beryllium telluride (BeTe) (F-43m), carriers: both; PBEsol, with HSE06's band energies; ambipolar mobility μa: 490 cm2/V·s